DFT results

## Al vacancy near the Si3N4/polar-Al0.25Ga0.75N interfaces, 1.4 Å into Al0.25Ga0.75N from interface 2, N-face Al0.25Ga0.75N (000-1) / Si3N4, 4-fold N coordination
hybrid DFT (HSE06) results
remark: one site in one model; includes a wider rearrangement of the stack; not converged with the cell's size; this method missed its lab check
vertical level above valence band of Al0.25Ga0.75N (charge -2 to -3): 3.00 eV
relaxation energy after the vertical transition (charge -2 to -3): 0.68 eV
vertical level above valence band of Al0.25Ga0.75N (charge -3 to -2): 1.75 eV
relaxation energy after the vertical transition (charge -3 to -2): 0.57 eV
mass-weighted displacement ΔQ between the charge states (-2/-3): 1.7 amu^½ Å

## an Al vacancy near the interface of Al2O3 on Al0.25Ga0.75N(0001), 4.1 Å into the Al0.25Ga0.75N from interface 2, the N face, (000-1), of Al0.25Ga0.75N against Al2O3, at a site bonded to 4 N
hybrid DFT (HSE06) results
remark: one site in one model; a metastable level; the defect moves or rebonds away from this site; a broken-symmetry spin state; this method missed its lab check; includes rebonding
vertical level above valence band of Al0.25Ga0.75N (charge +2 to +1): 2.81 eV
relaxation energy after the vertical transition (charge +2 to +1): 1.77 eV
mass-weighted displacement ΔQ between the charge states (+2/+1): 11.1 amu^½ Å